| Crystal | Space group | Theory | Result |
|---|---|---|---|
| YPoI | Pmmn, #59 | r²SCAN+rVV10 | hole density of states mass 1.2 m_e; effective density of valence states at 300 K 3.1e+19 per cm³; distance to the next valence band 0.28 eV |
| zirconium tin fluoride ZrSnF6 | Cmme, #67 | r²SCAN+rVV10 | hole density of states mass 3.1 m_e; effective density of valence states at 300 K 1.4e+20 per cm³; distance to the next valence band 0.28 eV |
| cadmium neptunium bromide CdNpBr6 | C2/m, #12 | r²SCAN+rVV10 | hole density of states mass 7.3 m_e; effective density of valence states at 300 K 4.9e+20 per cm³; distance to the next valence band of its spin 0.01 eV |
| InSbS | C2/m | r²SCAN+rVV10 | hole density of states mass 1.3 m_e; effective density of valence states at 300 K 3.5e+19 per cm³; distance to the next valence band 0.51 eV |